Task: estimate the r²SCAN with HSE06 band edges result for Cd on Zn's site in MgZnO2 (space group Pmc21) (an ordered alloy, in the growth that favours it most, with chemical potentials relative to the elements of 0 eV for Cd and -0.77 eV for Zn) (remark: the host itself is unstable; the chemical potentials are unsure; not checked against measurements).
Answer: charge-state 0 formation energy (E_F at the VB maximum) 0.38 eV and defect formation energy at mid-gap 0.38 eV

Task: estimate the r²SCAN+rVV10 with HSE06 band edges result for magnesium-site iridium (Ir_Mg) in ordered Mg0.75Cd0.25Te (space group P-43m, No. 215) (ordered alloy, under the most favorable growth conditions for the defect, Δμ_Ir = 0 eV and Δμ_Mg = -1.54 eV relative to the elemental phases) (remark: not checked against measurements).
Answer: charge-state +2 formation energy (E_F at the VB maximum) 1.58 eV, charge-state +1 formation energy (E_F at the VB maximum) 1.94 eV, charge-state 0 formation energy (E_F at the VB maximum) 2.81 eV, charge-state -1 formation energy (E_F at the VB maximum) 4.89 eV, charge-state -2 formation energy (E_F at the VB maximum) 8.02 eV and defect formation energy at mid-gap 2.81 eV

Task: estimate the r²SCAN with HSE06 band edges result for phosphorus-site silicon (Si_P) in ordered Ga0.75Al0.25P (space group P-43m, No. 215) (ordered alloy, under the most favorable growth conditions for the defect, Δμ_Si = 0 eV and Δμ_P = -1.05 eV relative to the elemental phases) (remark: not converged with the cell's size; not checked against measurements).
Answer: charge-state 0 formation energy (E_F at the VB maximum) 1.53 eV

Q: What does r²SCAN+rVV10 with HSE06 band edges + a hydrogenic model with r²SCAN's band mass give for germanium-site lanthanum (La_Ge) in ordered GeSe0.25S0.75 (space group P-1, No. 2) (chemically ordered alloy, 2i position with 3 sulfur neighbours averaging 2.44 Å away, growth most favourable to incorporation there, lanthanum and germanium chemical potentials of -5.67 and 0 eV with respect to their elemental values) (remark: not converged with the cell's size; not checked against measurements)?
A: The charge-state 0 formation energy (E_F at the VB maximum) is 1.99 eV.

Q: What does DFT-HSE06 give for an interstitial tantalum atom (Ta_i) in ordered Sc0.125Al0.875N (space group Cm, No. 8) (ordered compound, μ_i set to the pure elements) (remark: a lower state may be missing; not converged with the cell's size; a hybrid suits this metal reservoir poorly; not checked against measurements)?
A: The charge-state 0 formation energy (E_F at the VB maximum) is 9.00 eV.

Q: What does r²SCAN+rVV10 with HSE06 band edges + a hydrogenic model with r²SCAN's band mass give for antimony-site silver (Ag_Sb) in alpha-antimony(III) telluride (under the most favourable growth conditions for the dopant, Δμ_Ag = -0.12 eV and Δμ_Sb = -0.33 eV relative to the elemental phases) (remark: an unsure finite-size correction; not checked against measurements)?
A: The charge-state 0 formation energy (E_F at the VB maximum) is 0.14 eV and the charge-state -1 formation energy (E_F at the VB maximum) is 0.14 eV.

Task: estimate the DFT-HSE06 result for an interstitial phosphorus atom (P_i) in cristobalite-like germanium diselenide (space group I-42d, No. 122) (Δμ_i = 0 for all elements, relative to the elemental phases) (remark: a lower state may be missing; the guest may have taken a host atom's site; not checked against measurements).
Answer: charge-state +1 formation energy (E_F at the VB maximum) 1.06 eV

Q: What does r²SCAN with HSE06 band edges give for Ba on Nb's site in B-Nb2O5 (space group C2/c) (in the growth that favours it most, with chemical potentials relative to the elements of -6.75 eV for Ba and -7.36 eV for Nb) (remark: not converged with the cell's size; not checked against measurements)?
A: The charge-state +3 formation energy (E_F at the VB maximum) is 1.85 eV, the charge-state +2 formation energy (E_F at the VB maximum) is 3.67 eV, the charge-state +1 formation energy (E_F at the VB maximum) is 4.48 eV, the charge-state 0 formation energy (E_F at the VB maximum) is 5.88 eV, the charge-state -1 formation energy (E_F at the VB maximum) is 7.68 eV and the charge-state -2 formation energy (E_F at the VB maximum) is 10.33 eV.

Task: estimate the r²SCAN+rVV10 with HSE06 band edges result for interstitial H in galena (PbS) (space group Fm-3m) (in the growth that favours it most, with chemical potentials relative to the elements of -0.71 eV for H) (remark: not checked against measurements).
Answer: charge-state +1 formation energy (E_F at the VB maximum) 1.19 eV, charge-state -1 formation energy (E_F at the VB maximum) 2.54 eV and defect formation energy at mid-gap 1.60 eV

Task: estimate the DFT-HSE06 result for interstitial Cr in HfZrO4 (space group P21) (an ordered alloy, with the pure elements as reservoirs) (remark: a lower state may be missing; an unsure finite-size correction; a hybrid suits this metal reservoir poorly; not checked against measurements).
Answer: charge-state +5 formation energy (E_F at the VB maximum) -8.38 eV

Task: estimate the r²SCAN with HSE06 band edges result for lanthanum-site gallium (Ga_La) in rhombohedral perovskite LAO (under the most favourable growth conditions for the dopant, Δμ_Ga = -0.17 eV and Δμ_La = -4.74 eV relative to the elemental phases) (remark: not checked against measurements).
Answer: charge-state +2 formation energy (E_F at the VB maximum) 1.61 eV, charge-state 0 formation energy (E_F at the VB maximum) 2.50 eV, charge-state -1 formation energy (E_F at the VB maximum) 5.98 eV, charge-state -2 formation energy (E_F at the VB maximum) 9.00 eV and defect formation energy at mid-gap 2.50 eV

Task: estimate the r²SCAN+rVV10 with HSE06 band edges result for an interstitial palladium atom (Pd_i) in zinc-blende cadmium telluride (space group F-43m, No. 216) (under the most favourable growth conditions for the dopant, Δμ_Pd = -0.35 eV relative to the elemental phase) (remark: a lower state may be missing; the defect may not keep this charge in a larger cell; not checked against measurements).
Answer: charge-state +2 formation energy (E_F at the VB maximum) 1.11 eV